Computed values

optB86b-vdW on r2SCAN geometries gives the Na_{Ti} defect in Ti₂N (#136) (chemical potentials bounded by the elemental phases or spontaneous vacancy formation, competing compounds not considered) (remark: not checked against measurements) a solution energy (Ti-rich, Na from bulk Na) of 3.78 eV and a solution energy (N-rich, Na from bulk Na) of 1.60 eV.
r2SCAN gives He at a vacancy trap on the O sublattice of IrO₂ (#136) (He at O vacancy, 5 O and 2 Ir neighbours, vacancy formation included, He gas and elemental O references) (remark: not checked against measurements) a solution energy (without zero-point energy) of 5.49 eV and a solution energy (with zero-point energy) of 5.59 eV.
PBEsol on r2SCAN geometries predicts that the K_{Si} defect in Ni₂Si (#62) (remark: not checked against measurements) has a solution energy (against bulk K and bulk Si) of 6.23 eV.
r2SCAN gives the Mn_{Ta} defect in Ta₄N₅ (#87) (remark: not checked against measurements) a solution energy (against bulk Mn and bulk Ta) of 1.51 eV.